First-principles data

When Sc3In2YN6 in P2/m is calculated with r²SCAN, the bulk modulus B0 is 192 GPa.